First-principles data

Crystal, Symmetry, Case, Theory, Remark, Log10 of the defect's own diffusion coefficient in cm²/s at 300 °C (along b)
ZrSi2, Cmcm, interstitial Zr, PBEsol + transition-state theory with r²SCAN vibrations, the same calculation in r2SCAN missed its lab check on diffusion in compounds; a lower path may exist, -35.1